Computed values

r²SCAN gives interstitial Ru in zinc-blende GaAs (F-43m) (charge +2) (remark: such values missed their lab check; one k-point can split like atoms by about 0.3 eV) an average change in arsenic 3d binding energy from its perfect-crystal value for 6 atoms 2.8 Å from the defect center (initial-state approximation) of 0.73 eV.